DFT results

r2SCAN+rVV10 gives GeSiTe3 in P21/c a formation enthalpy of 0.0 eV/atom.